First-principles data

| Formula | Space group | Case | Method | Remark | Result |
|---|---|---|---|---|---|
| single P atom adsorbed on Rh(111) | - | - | DFT (PBEsol) | - | minimum adatom–Rh distance at the TS of the lowest-barrier hop 2.18 Å; vertical distance above the clean surface's outermost atom at the saddle of the minimum-barrier hop 1.66 Å; Bader charge at the saddle point for the most favorable hop 0.17 e; absolute Hirshfeld spin moment of the adatom at the saddle point of the easiest hop 0.00 μ_B |
| reaction SiH3N(CH3)2* → N(CH3)2* + SiH3* on Si-terminated PtSi(011) (axes b < a < c) precovered with 3.8 PF3 per nm² | - | 1.58 nm² cell | harmonic transition-state theory on r2SCAN+rVV10//rev-vdW-DF2 | the same calculation in rev-vdW-DF2 missed its lab check on clean surfaces' barriers; the barrier may be far too high, as the path may not begin at the reactant's lowest pose; counts from the reactant's rearranged layer; the top may be too high, as its layer is in a higher form than the reactant's; any barrier to entering the layer is left out; may be too fast, as any rise to the separated fragments isn't counted | log10(s_r) at 300 °C, with s_r the reactive sticking coefficient without blocking by the layer -1.8 |
| first transition state in the aqueous oxidation of the Si-Si bond of Si(OH)3-SiH2SiH3 (a cluster model of silicon) by peracetic acid | - | 3 further explicit waters, etchant at 1 mol/L, multistep oxidation; at this point: Si-O forms and H transfer | B3LYP-D4/C-PCM | - | Si–Si distance to the leaving group 2.344 Å; magnitude of the imaginary vibrational frequency 484 cm^-1; interatomic distance r(Si-O) for the developing bond 2.145 Å; angle between the incoming and leaving groups at the reaction center 85 degrees |
| O diffusion from a deeper to a shallower site at Co/Si-terminated CoSi₂(110) | - | 1.2 O atoms/nm², from its most stable site up to 2.15 Å deep to that on the surface | rev-vdW-DF2 | not checked against measurements; a lower route may have been missed | overall electronic energy barrier (w/o ZPVE) 0.69 eV; ZPE correction to the activation energy -0.02 eV; prefactor of the rate constant at 300 °C 5.2e+12 s⁻¹ |
| N-incorporated SiO₂ on the polar surfaces of 4H-SiC | - | C atom (bonded to 2 H at 1.09 Å and 2 Si at 1.93 to 1.97 Å; bonded to the added H; 1.3 Å into the amorphous SiO2 from the interface at the Si face (0001) of 4H-SiC) at interstitial H (charge 0; spin moment 1 μB; 1.5 Å into the amorphous SiO2 from the interface at the Si face (0001) of 4H-SiC) in a stack | PBEsol ΔSCF on HSE06 geometries | atoms' shifts narrowly missed their lab check; one small model of the interface; the mean of any spin-split line; includes a wider rearrangement of the stack; atoms move off their sites | C 1s binding energy shift with respect to the same atom without the defect -0.02 eV |
| hexagonal Co | P6₃/mmc | freestanding 1.34-nm-diameter nanowire oriented along the [0001] direction, 54 atoms per repeat, 300 K, current along the wire | RPBE on rescaled PBEsol geometries | not checked against measurements; a lower magnetic state may have been missed; the k-mesh may miscount a channel | ballistic conductance 16.8 G₀; ballistic conductance normalised to cross-sectional area 0.883 ×10¹⁵ S/m²; per-area ballistic conductance ratio (G/A)/(G/A)_bulk 0.661; CRTA conductivity divided by the bulk value at identical τ 0.617; percentage of ballistic conductance carried by majority-spin electrons 36 % |
| Al8SbAs7 | F-43m | H on As's site, an ordered alloy, on the 24g site with 4 Al neighbours at a mean 2.47 Å | DD-RSH-CAM | - | d_NN(H–Al) at q = -2 1.62 Å; off-center displacement of H (charge state -2) 1.14 Å |
| W atom inserted into amorphous Si₂N₂O | - | charge +3, Fermi level at mid-gap, mean over cells' lowest sites | r2SCAN+rVV10 on r2SCAN geometries | not checked against measurements; a learned potential made the glass; the guest binds to a flaw of the glass in some cells | dissolution energy relative to bulk W 7.07 eV; solution energy relative to a free W atom -1.28 eV |
| aqueous cleavage of the Si-N bond of Si(OPO(OH)2)(OH)2-NHSiH3 (a cluster model of nitride in phosphoric acid) by two HF | - | 3 further explicit waters, etchant at 1 mol/L, its parts already together, associative path | ωB97M-V/SMD//B3LYP-D4 | this method missed its lab check | electronic energy ΔE of the prereaction complex referenced to the free reactants -68.0 kJ mol⁻¹; electronic energy of the first transition state (Si-F bond formation) relative to the separated reactants -47.7 kJ mol⁻¹; electronic energy ΔE of the first intermediate (an adduct) with the separated reactants as zero -79.8 kJ mol⁻¹; electronic energy of TS2 (H transfer) relative to the separated reactants -66.4 kJ mol⁻¹; ΔE_el(separated reactants → adduct IM2) -124.1 kJ mol⁻¹; electronic energy of the third transition state (Si–N bond breaking) with respect to the separated reactants -99.2 kJ mol⁻¹ |
| a-In–Ga–Zn–O with cation ratio In:Ga:Zn = 5:1:3 | - | In atom (bonded to 5 O; 2.18 Å from the defect) at an O vacancy holding one H (charge -1; as H on metal; the missing O was bonded to 4 In; nearest metals In at 1.7 Å, In at 1.8 Å, In at 2.2 Å, In at 2.4 Å and Zn at 3.2 Å) | HSE06 on r2SCAN geometries | such values missed their lab check, which had only other elements; a learned potential made the glass; it may ionize in a larger cell; metals trap two of the electrons, and in HSE06 such forms are almost never as stable as charge +1 | nuclear quadrupole interaction constant C_Q(¹¹⁵In) 203 MHz |
| reaction Ni(acac)2* → Ni(acac)* + acac* on Ni/Si-terminated NiSi(111) precovered with 2.6 H per nm² | - | 1.54 nm² cell, acac: acetylacetonate | harmonic transition-state theory on RPBE//rev-vdW-DF2 | the layer rearranges into a higher form than its reference, and a lower one may exist; the path may rise further; only an estimate, as no saddle converged; may be too fast, as any rise to the separated fragments isn't counted; DFT didn't follow the whole path; the reactant is unbound in this method, so this means little | decadic logarithm of the forward rate coefficient in s⁻¹ at 200 °C 2.7; decadic logarithm of the forward rate coefficient in s⁻¹ at 300 °C 4.2; decadic logarithm of the forward rate coefficient in s⁻¹ at 400 °C 5.3 |
| hydroxylated bixbyite Y₂O₃(111) facet with bridging OH groups at a density of 3.1 per square nanometre | - | reaction OH* + MeOH → OMe* + H2O (surface group's replacement), 1.94 nm² cell | r2SCAN+rVV10 | the product isn't quite the equation's | calculated E_gap (thin slab, incl. surface states, after reaction, any gas product removed) 3.88 eV |
| rutile GeO₂ | P4₂/mnm | Ga-H pair (Ga_Ge–Hᵢ), in its lowest form at each charge | r2SCAN meta-GGA | not checked against measurements | relaxation volume in charge state 0 5.1 Å³; dE_f/dε for biaxial strain in the (001) plane, tension positive, q = 0 -106 meV/%; rate of change of the formation energy with uniaxial-stress tensile strain along [100], q = 0, lowest value over orientations -65 meV/%; strain sensitivity of the defect formation energy under [100] uniaxial tensile stress, signed maximum over orientations (q = 0) 10 meV/% |
| gaseous GeCl3Br | - | name: bromotrichlorogermane | binary-encounter-Bethe (BEB) theory on G0W0 levels//ωB97X-D3(BJ) | this method missed its lab check | maximum of the total ionization cross section σ_ion(E) for electron collisions 16.8 Å² |
| ScSi | Cmcm | interstitial N next to a vacancy of Sc | PBEsol + defect scattering theory | not checked against measurements; probably only metastable against splitting into two defects; another form has nearly the same energy | direction-averaged residual resistivity per atomic percent in the dilute limit 59.7 μΩ cm per at.% |
| cubic Mg₃CdTe₄ | P4̄3m | Pt in an interstitial position (Ptᵢ), an ordered alloy | HSE06 hybrid DFT | a lower state may be missing; this method missed its lab check | minimum stable charge state 0.00 e |
| non-crystalline CaMgSi₂O₆ | - | one He atom, at one cell's lowest site, centred 2.39 Å from the nearest atom of the undisturbed glass, closest contact He to Ca 2.43 Å | rev-vdW-DF2 on r2SCAN+rVV10 geometries | not checked against measurements; a learned potential made the glass | gas insertion energy E_ins (w.r.t. the free gas, negative for binding) 0.12 eV |
| gaseous GeCl4(py) | - | name: tetrachloro(pyridine)germanium | G0W0@ωB97X-D3(BJ)//ωB97X-D3(BJ) | - | binding energy of the occupied level numbered 1 from the HOMO, degenerate sets counted once 10.4 eV; binding energy of the occupied level numbered 2 from the HOMO, degenerate sets counted once 10.8 eV; binding energy of the occupied level numbered 3 from the HOMO, degenerate sets counted once 11.1 eV; binding energy of the occupied level numbered 4 from the HOMO, degenerate sets counted once 11.2 eV; binding energy of the occupied level numbered 5 from the HOMO, degenerate sets counted once 11.3 eV; binding energy of the occupied level numbered 6 from the HOMO, degenerate sets counted once 11.7 eV |
| baddeleyite (ZrO₂) | - | Ir dopant on a Zr site (Ir_Zr), charge -2, spin 1/2, about C1 symmetry, nucleus: Ir with 4 O at 1.93 to 2.07 Å and 1 Zr at 2.83 Å, part of the defect and with the most spin | r2SCAN on HSE06 geometries | transition-metal guests' couplings missed their lab check; this charge is never the stable one; the orbital term is left out, and may be large; the isotropic part lacks core polarization; in a test radical the isotropic part was over 25% off the all-electron value | anisotropic ¹⁹³Ir hyperfine constant b (A∥ = a + 2b) -18.4 MHz |
| two MoSSe layers stacked halfway between AbA BcB and AbA CaC, the top one Se-Mo-S and the bottom one S-Mo-Se from below | - | at +4% biaxial strain, sites lettered from the bottom, anions in capitals | optB86b-vdW | not checked against measurements; sensitive to the choice of valence shells | total energy relative to the AbA BcB configuration 17.97 meV per unit cell; interlayer distance between facing atomic planes 3.268 Å |
| the second transition state in the aqueous cleavage of the Si-O bond of Si(SiH3)3-OH (a cluster model of silicon) by OH⁻ | - | 3 further explicit waters, etchant at 1 mol/L, associative path; at this point: Si-O breaks | B3LYP-D4/C-PCM | - | distance between the central Si and the leaving O 2.472 Å; magnitude of the imaginary vibrational frequency 88 cm^-1 |
| the transition state of the gas-phase ligand exchange ReF6 + SiH2I2 → ReF5I + SiH2FI | - | doublet path | ωB97X-D3(BJ) | - | Si···F separation in the nascent bond 1.79 Å; Mayer bond order of the incipient Si···F bond 0.62 |
| cubic C | Fd3̄m | C-H pair (Cᵢ–Hᵢ), charge 0, Cs symmetry, local vibrational mode: the 2nd highest of 7, shared by the defect's C and H | HSE06 at r2SCAN's lattice | - | harmonic vibrational frequency 1886 cm^-1 |
| wurtzite ZnO | P63mc | Ag on Zn's site next to a vacancy of Zn, charge -2, spin 1/2, about Cs symmetry, nucleus: O with 3 Zn at 1.92 to 1.97 Å and 1 Ag at 2.07 Å, 2.07 Å from the atom with the most spin | PBEsol on HSE06 geometries | - | isotropic part of the ¹⁷O hyperfine tensor -6.07 MHz; axial component of the ¹⁷O hyperfine tensor, (A∥ − A_iso)/2 -13.2 MHz; nuclear quadrupole coupling constant of ¹⁷O -1.21 MHz; Voronoi spin population of the atom 0.082 electrons |